Computed values

Within hybrid DFT (HSE06), the (11-20) surface plane of Al2NP in R3m (3.4 Å thin film) is found to have an ionization potential of 6.46 eV.

Within rev-vdW-DF2, the (11-20) surface plane of AlAsIn2P2 in P3m1 (8.3 Å thin film) is found to have an ionization potential of 5.48 eV.